Calculated properties

Formula; Space group; Case; Theory; Remark; Result
CdZnS2; P-6m2; -; DFT (LDA); -; formation energy -0.5 eV per atom
CdZrN₂; R3̄m, rhombohedral; -; DFT-PBE; -; volume 13 Å³ per atom
NiPt₅GeSi₅; Pm, monoclinic; -; MACE-MPA-0 (machine-learned potential); -; formation energy -0.5 eV per atom
ScB₅N₆; P3m1, trigonal; -; DFT-PBE; -; hole mass (harmonic mean over directions) 0.798 m_e
RbAgO; I4/mmm, tetragonal; -; PBE0@PBE; -; calculated smallest direct gap 3.717 eV
Pb₅S₃Te₂; I4/mmm, tetragonal; under biaxial strain of -0.75% in the (110) plane; rev-vdW-DF2; -; volume 31 Å³ per atom
Sn₂Ge₂S₄TeSe₃; -; nanosheet, +0.8% in-plane biaxial strain; HSE03; doubtful: the step to a band edge, which was taken from another method's bands, may not hold here; calculated band gap 0.0 eV
Au₃Sb; Pmmn, orthorhombic; -; PET-OMat-S (machine-learned potential); doubtful: it relaxed to a cell whose proportions differ from the given one's by over 8%; formation energy 0.0 eV per atom